{"compound": "BaCaSrFeO6", "space_group": "I-4, #82", "method": "HSE", "computed band gap [eV]": 0.00}
{"compound": "Zr4RhGe", "space_group": "I422, #97", "method": "HSE", "computed band gap [eV]": 0.00}
{"compound": "InAl2B2As5", "space_group": "Cm, #8", "system": "(010)-oriented surface, d_slab = 7.5 Å", "method": "GGA-PBEsol", "computed band gap [eV]": 0.92}
{"compound": "SnSeTe", "space_group": "C2/m, #12", "system": "(100)-oriented surface, d_slab = 5.8 Å", "method": "optB86b-vdW", "computed band gap [eV]": 0.00}
{"compound": "Cu2CdSiS3Se", "space_group": "Cm", "method": "r2SCAN-L", "computed band gap [eV]": 1.04}
{"compound": "Na4Lu4SeS7", "space_group": "R3m, #160", "method": "HSE", "computed band gap [eV]": 3.19}
{"compound": "Na4MoN2S2", "space_group": "P-1", "method": "HSE", "computed band gap [eV]": 3.10}
{"compound": "TiNb3CN3", "space_group": "R3m", "system": "(11-20) surface, 7.7 Å film", "method": "r²SCAN", "computed band gap [eV]": 0.00}
{"compound": "Li3PSe4", "space_group": "Pmn21", "method": "HSE", "computed band gap [eV]": 2.92}
{"compound": "thallium arsenic selenide", "space_group": "R3m, #160", "system": "(11-20)-oriented surface, d_slab = 9.8 Å", "method": "GGA-PBEsol", "computed band gap [eV]": 1.06, "expt.": "bulk Tl3AsSe3 (R3m): band gap 1.3 eV"}
{"compound": "PdNiF6", "space_group": "R-3, #148", "system": "(10-10)-oriented surface, d_slab = 7.1 Å", "method": "r2SCAN+rVV10", "computed band gap [eV]": 0.00}
{"compound": "TaMo10", "space_group": "C2/m, #12", "system": "(110)-oriented surface, d_slab = 8.3 Å", "method": "r2SCAN+SOC", "computed band gap [eV]": 0.00}
{"compound": "ZrAuZn2", "space_group": "F-43m", "system": "(110) surface, 6.8 Å film", "method": "GGA-PBEsol", "computed band gap [eV]": 0.00}
{"compound": "Rh2O3(II)-type gallium sesquioxide", "system": "(100)-oriented surface, d_slab = 7.4 Å", "method": "GW (G0W0@r2SCAN)", "computed band gap [eV]": 5.10, "expt.": "bulk Ga2O3 (β, C2/m): optical gap 4.7 eV (single crystal, (100) face, UV transmission)"}
{"compound": "TiTaSe4", "space_group": "C2/m, #12", "method": "HSE", "computed band gap [eV]": 0.00}
{"compound": "ZrIrGa2", "space_group": "Cmcm, #63", "system": "(110)-oriented surface, d_slab = 7.7 Å", "method": "HSE12s", "computed band gap [eV]": 0.00}
{"compound": "Cs2NaYCl6", "space_group": "Fm-3m", "method": "WC", "computed band gap [eV]": 5.05}
{"compound": "Mg2Rh2Si", "space_group": "P4/mbm, #127", "system": "(100)-oriented surface, d_slab = 12.1 Å", "method": "LDA", "computed band gap [eV]": 0.00}
{"compound": "Y2CoAl4Ge2", "system": "thin (001)-oriented layer, ~10 Å thick, indexed on the ordered crystal's axes, outermost Y replaced by La", "method": "LDA+SOC", "computed band gap [eV]": 0.00}
{"compound": "Hg2InSe", "space_group": "C2/m, #12", "method": "HISS", "computed band gap [eV]": 0.00}
{"compound": "Ru2PtNiAl4", "space_group": "R-3m, #166", "system": "(11-20)-oriented surface, d_slab = 10.5 Å", "method": "GGA-PBEsol", "computed band gap [eV]": 0.00}
{"compound": "Ti4InAg5Al6", "space_group": "Fmmm, #69", "method": "GGA-PBEsol", "computed band gap [eV]": 0.00}
{"compound": "TeSe", "space_group": "P212121, #19", "system": "(010)-oriented surface, d_slab = 16.4 Å", "method": "HSEsol", "computed band gap [eV]": 0.00, "expt.": "bulk Se0.5Te0.5 (alloy, P3121): optical gap 0.75 eV (approximate, nominal composition, optical absorption)"}
{"compound": "Li5CuO4", "space_group": "C2/m", "system": "(100) surface, 6.7 Å film", "method": "HSEsol", "computed band gap [eV]": 2.37}